Calculated properties

Within HSE06 hybrid DFT, cadmium replacing gallium (site 2 of 3) in trigonal Ga3Al3AsSb5 (space group P3m1, #156) (1 in every 12 substituted) is found to have a computed energy of the lowest unoccupied state relative to the highest occupied state of 0.000 eV.

Within HSE06 hybrid DFT, tungsten replacing titanium in antiferrodistortive strontium titanium trioxide (1 in every 8 substituted) is found to have a computed energy of the lowest unoccupied state relative to the highest occupied state of 0.000 eV.

Within HSE06 hybrid DFT, monoclinic In8P2SnAs5 (space group P2, #3) (large pair separation) is found to have a computed energy of the lowest unoccupied state relative to the highest occupied state of 0.000 eV.

Gold replacing vanadium in monoclinic Ca3V2O8 (tricalcium divanadate) (space group C2/m, #12) (1 in every 8 substituted) was studied in DD-r2SCANH, where its computed energy of the lowest unoccupied state relative to the highest occupied state equals 3.097 eV, its total magnetic moment per cell equals 2 μB and its maximum spin magnetic moment on a single atom equals 0.766 μB.

Copper replacing cadmium in orthorhombic ordered Mg0.75Cd0.25O (space group Pmn21, #31) (1 in every 4 substituted) was studied in DD-PBE0, where its computed energy of the lowest unoccupied state relative to the highest occupied state equals 4.876 eV, its total magnetic moment per cell equals 1 μB and its maximum spin magnetic moment on a single atom equals 0.816 μB.

Lithium replacing gallium in tetragonal AgGaTe2 (silver gallium ditelluride) (space group I-42d, #122) (1 in every 8 substituted) was studied in BLYP, where its computed energy of the lowest unoccupied state relative to the highest occupied state equals 0.000 eV.

A neutral tungsten vacancy defect (site 2 of 3) in trigonal W3MoSeTe7 (space group P3m1, #156) (36 atoms per supercell) was studied in r2SCAN meta-GGA, where its computed energy of the lowest unoccupied state relative to the highest occupied state equals 0.000 eV.

cubic dimagnesium germanide was studied in vdW-DF3-opt1, where its computed energy of the lowest unoccupied state relative to the highest occupied state equals 0.193 eV.

Within MS1, triclinic Hg7Se2Te5 (space group P1, #1) is found to have a computed energy of the lowest unoccupied state relative to the highest occupied state of 0.000 eV.

Within revTPSS, a neutral sulfur vacancy defect in trigonal ordered HfS0.5Se1.5 (space group P3m1, #156) (24 atoms per supercell) (remark: doubtful: the moment doesn't fit the electron count, so bands are partly filled on this k-mesh) is found to have a computed energy of the lowest unoccupied state relative to the highest occupied state of 0.000 eV.

monoclinic ordered SnSe0.25Te0.75 (space group P2/c, #13) was studied in HSE06 hybrid DFT, where its computed energy of the lowest unoccupied state relative to the highest occupied state equals 0.018 eV.

Within HSE06 hybrid DFT, lead replacing indium (next to 3 As and 1 Sb) in orthorhombic In4Ga4As5Sb3 (space group Amm2, #38) (12.5% Pb substitution) is found to have a computed energy of the lowest unoccupied state relative to the highest occupied state of 0.000 eV.

Within HSE06 hybrid DFT, bromine replacing tellurium (site 4 of 6) in rhombohedral Cd6HgSeTe6 (space group R3m, #160) (1 in every 18 substituted) is found to have a computed energy of the lowest unoccupied state relative to the highest occupied state of 0.000 eV.

Within HSE06 hybrid DFT, a neutral germanium vacancy defect (site 8 of 15) in triclinic ordered Ge0.9375Si0.0625 (space group P1, #1) (32 atoms per supercell) is found to have a computed energy of the lowest unoccupied state relative to the highest occupied state of 0.000 eV.

Within DD-PBE0, phosphorus replacing oxygen (site 2 of 5) in triclinic Li4MoO5 (space group P-1, #2) (1 in every 20 substituted) is found to have a computed energy of the lowest unoccupied state relative to the highest occupied state of 2.210 eV and a total magnetic moment per cell of 1 μB.

Phosphorus replacing oxygen in trigonal BaBi2O6 (space group P-31m, #162) (1 in every 18 substituted) was studied in optB88-vdW, where its computed energy of the lowest unoccupied state relative to the highest occupied state equals 0.000 eV.

Within HSE06 hybrid DFT, triclinic TaNbAsP (space group P1, #1) is found to have a computed energy of the lowest unoccupied state relative to the highest occupied state of 0.000 eV.

Neutral antisite tellurium on the selenium sublattice in a sheet of ZrTiSe2Te2 (36 atoms per supercell) was studied in r2SCAN meta-GGA, where its computed energy of the lowest unoccupied state relative to the highest occupied state equals 0.000 eV.

N substituting for O (2-fold site) in CaGa2As2O7 (space group R32) (1 in 21) was studied in r2SCAN+rVV10, where its computed energy of the lowest unoccupied state relative to the highest occupied state equals 1.443 eV.

Within r2SCAN+rVV10, a neutral Ge-on-Sn antisite (next to 3 Ge and 1 Sn) in SnSiGe2 (space group Pm) (32-atom cell) is found to have a computed energy of the lowest unoccupied state relative to the highest occupied state of 0.000 eV.

Ge7Si (space group Pm) was studied in r2SCAN-L, where its computed energy of the lowest unoccupied state relative to the highest occupied state equals 0.154 eV.

Within r2SCAN meta-GGA, triclinic Pb2Sn8Se5Te5 (space group P1, #1) is found to have a computed energy of the lowest unoccupied state relative to the highest occupied state of 0.180 eV.

Within HSE06 hybrid DFT, Hf substituting for Ta in Ta3Zn2N (space group P4132) (1 in 12) is found to have a computed energy of the lowest unoccupied state relative to the highest occupied state of 0.000 eV.

Within HSE06 hybrid DFT, sulfur replacing nitrogen (site 4 of 4) in hexagonal Ta2Nb4VN7 (space group P-6m2, #187) (3.57% S substitution) is found to have a computed energy of the lowest unoccupied state relative to the highest occupied state of 0.000 eV.